Simulation summary

With r2SCAN+rVV10, we obtain for Tl2LaAcSe4 in P2/m, no. 10 an energy above hull of 18 meV/atom, a cohesive energy of 4.59 eV/atom, a density of 6.91 g/cm³ and a formation energy with spin-orbit coupling of -1.600 eV/atom.